DFT results

## tetragonal In2AsP in I-42d, p-type carriers
r2SCAN + spin-orbit coupling results
remark: The undoped crystal's own electrons and holes change the coefficient by 10 μV/K or more up to 10¹⁸ per cm³ at 600 K and up to 10¹⁹ at 900 K, and the second set's often at heavier doping and lower temperature too. Those values hang on the gap, and on giving electrons and holes the same relaxation time. r2SCAN usually makes a gap too narrow. HSE06 gives these bands a gap of 0.88 eV
peak thermoelectric power factor per relaxation time at 300 K: 10 ×10¹⁰ W/(m K² s)
peak thermoelectric power factor per relaxation time at 600 K: 35 ×10¹⁰ W/(m K² s)
peak thermoelectric power factor per relaxation time at 900 K: 65 ×10¹⁰ W/(m K² s)

## cotunnite-type ThS2, conduction-band electrons
r2SCAN + spin-orbit coupling results
thermoelectric power at 300 K and a carrier density of 1e+18 cm⁻³: -465 uV/K
thermoelectric power at 300 K and a carrier density of 1e+19 cm⁻³: -270 uV/K
thermoelectric power at 300 K and a carrier density of 1e+20 cm⁻³: -102 uV/K
thermoelectric power at 300 K and a carrier density of 1e+21 cm⁻³: -23 uV/K

## RbScO2 in P63/mmc, at 600 K
r²SCAN results
frequency at which the normalised accumulated lattice thermal conductivity for 100 nm crystallites reaches 50%: 114 cm⁻¹
frequency at which the normalised accumulated lattice thermal conductivity for 100 nm crystallites reaches 90%: 312 cm⁻¹

## orthorhombic K2C3O3N3H in Cmcm
r²SCAN results
static dielectric constant κ: 6.2

## orthorhombic C2H3N in Cmc2_1
r2SCAN+rVV10 results
mean C on-site force constant: 863 N/m
mean H on-site force constant: 223 N/m
mean N on-site force constant: 648 N/m

## monoclinic Ba2Zn2As2O in C2/m, at 300 K
r²SCAN results
κ_L along a in a single 100 nm grain: 1.8 W/(m K)
b-axis κ_ph within one 100 nm crystallite: 2.3 W/(m K)
c-axis κ_ph within one 100 nm crystallite: 1.4 W/(m K)

## cubic BaZrO3, p-type carriers
HSE06 + spin-orbit coupling results
thermoelectric power at 300 K and a carrier density of 1e+18 cm⁻³: 735 uV/K
thermoelectric power at 300 K and a carrier density of 1e+19 cm⁻³: 537 uV/K
thermoelectric power at 300 K and a carrier density of 1e+20 cm⁻³: 341 uV/K
thermoelectric power at 300 K and a carrier density of 1e+21 cm⁻³: 156 uV/K

## monoclinic Rb2Hg2PdCl8 in C2/m, p-type carriers
HSE06 + spin-orbit coupling results
thermoelectric power at 300 K and a carrier density of 1e+18 cm⁻³: 681 uV/K
thermoelectric power at 300 K and a carrier density of 1e+19 cm⁻³: 483 uV/K
thermoelectric power at 300 K and a carrier density of 1e+20 cm⁻³: 284 uV/K
thermoelectric power at 300 K and a carrier density of 1e+21 cm⁻³: 84 uV/K

## ZnMoF6 in C2/m
r2SCAN+U and HSE06 results
remark: has imaginary modes
optical permittivity ε_opt: 2.32
refraction index: 1.52
birefringence magnitude: 0.022
optical reflectivity at photon energies below E_g: 0.043
electronic dipole polarizability: 8.29 Å³ per formula unit
max. polar LO freq.: 679 cm⁻¹

## orthorhombic CsSmMnSe3 in Cmcm
r2SCAN+rVV10 and HSE06 results
band center of the strongest IR absorption: 126 cm⁻¹
I_IR of the strongest band: 303 km/mol
sum of IR intensities: 1007 km/mol
max. polar LO freq.: 263 cm⁻¹

## monoclinic Na4MgSi2Se6 in C2
r²SCAN results
remark: signs depend on the cell's orientation
linear electrooptic coefficient r22 (electronic only): 0.49 pm/V
linear electrooptic coefficient r61 (electronic only): -0.02 pm/V
linear electrooptic coefficient r32 (electronic only): -0.31 pm/V
linear electrooptic coefficient r41 (electronic only): -0.02 pm/V
linear electrooptic coefficient r52 (electronic only): -0.03 pm/V
linear electrooptic coefficient r43 (electronic only): -0.28 pm/V

## rhombohedral Ba3WO6 in R-3, at 300 K
r²SCAN results
cubic anharmonic force as a percentage of the harmonic force at classical thermal displacements: 17
Γ_4ph as a percentage of Γ_total for heat-carrying phonons: 5
100 × κ_C/(κ_P + κ_C): 12

## LaNb7O19 in P321
r²SCAN results
ΔE_f: -3.01 eV per atom

## CuGePS in R3m, at 300 K
r²SCAN results
lattice heat conductivity: 19 W/(m K)
isotopically pure κ_ph: 19 W/(m K)
lattice thermal conductivity κ_L for 100 nm grains: 8.0 W/(m K)
thermal diffusivity of the lattice: 9.5 mm²/s
heat capacity at constant volume (C_v): 1.97 MJ/(m³ K)
anharmonic phonon line width in % of frequency (heat-capacity-weighted average): 1.2

## monoclinic GdBiO4 in P2_1/c
r2SCAN and HSE06 results
optical permittivity ε_opt: 4.96
ε_0 − ε_∞: 13.3
refraction index: 2.23
birefringence magnitude: 0.104
optical reflectivity at photon energies below E_g: 0.145
electronic dipole polarizability: 11.2 Å³ per formula unit

## monoclinic Sr2NiTeO6 in P2_1/c
r2SCAN+U results
√⟨u_a²⟩ of Te at 298 K: 0.053 Å
rms vibrational amplitude of Te in the b direction at 298 K: 0.053 Å
square root of the c-axis mean-square displacement (MSD) of Te at 298 K: 0.054 Å
√⟨u_a²⟩ of O at 298 K: 0.089 Å
rms vibrational amplitude of O in the b direction at 298 K: 0.096 Å
square root of the c-axis mean-square displacement (MSD) of O at 298 K: 0.091 Å